First-principles data

| Formula | Symmetry | Case | Functional | Remark | Result |
|---|---|---|---|---|---|
| cobalt(II) oxide | I-4m2, no. 119 | +3.6% shear strain between [110] and [001] | PBE | - | net magnetic moment 0.00 μB/atom |
| MgPbO3 | R-3 | at 5 GPa | PW91 | doubtful: it includes the strain energy of another functional's geometry | enthalpy relative to the R3c structure 27.57 meV/atom |
| Cr2WMoN4 | Pmm2, no. 25 | +1.5% biaxial strain in the (001) plane | r2SCAN | - | density of states within about 0.2 eV of the Fermi level 0.416 states/eV per atom; spin polarisation near the Fermi level 69.32 %; largest spin moment on one atom 2.365 μB |
| ordered In0.5Al0.5P | P3m1, no. 156 | - | PBEsol | without LO-TO splitting | highest zone-center phonon frequency 411 cm-1 |
| Pd3Nb2Se8 | Pbam, no. 55 | at 3 GPa | HSE06@PBE | - | computed band gap 0.81 eV |
| In4NPAs2 | R3m, no. 160 | - | PBE | - | volume 25.2 Å³/atom |
| ordered Hf1.5Ti1.5C2 | P3m1, no. 156 | - | r2SCAN | - | lattice constant a 3.179 Å; lattice constant c 15.72 Å; density 8.774 g/cm³; mean distance to the nearest neighbour 2.166 Å |
| SbVAs2F2 | P-6m2 | -4.5% biaxial strain in the (0001) plane | r2SCAN | - | density of states within about 0.2 eV of the Fermi level 0.423 states/eV per atom |
| LaAl2P | P6222, no. 180 | - | PBE | - | formation energy -0.44 eV/atom |
| ordered Sc0.6In0.4N | R-3m, no. 166 | -3.6% uniaxial strain along [0001] | PBEsol | - | lattice constant a 3.260 Å; lattice constant c 37.51 Å; density 6.271 g/cm³; mean distance to the nearest neighbour 2.242 Å; shortest distance from In to its first shell of neighbours 2.298 Å; longest distance from In to its first shell of neighbours 2.299 Å |
| hexagonal zinc selenide | - | +1% uniaxial strain along [0001], other dimensions held | PBE | - | energy relative to the unstrained cell 0.557 meV/atom; uniaxial stress, positive in tension 1.079 GPa |
| Ge6C5 | C2/m, no. 12 | - | vdW-DF-cx | doubtful: it includes the strain energy of another functional's geometry | formation energy 1.06 eV/atom |
| NiPtO4 | - | freestanding sheet, +1% biaxial strain in its plane | PET-MAD-S 1.6 (machine-learned potential) | - | energy relative to the unstrained cell 2.304 meV/atom; mean in-plane stress, positive in tension 1.451 N/m |
| GaAlAsSb | P3m1, no. 156 | +1.8% shear strain between [1-100] and [0001] | optB88-vdW | - | energy relative to the unstrained cell 0.705 meV/atom; shear stress 0.465 GPa |
| Ti2Tc3Mn | Cmcm, no. 63 | - | PBE | - | volume 15.2 Å³/atom |
| ordered Cs0.5Li0.5I | P-3m1, no. 164 | - | PBEsol | - | formation energy -1.48 eV/atom |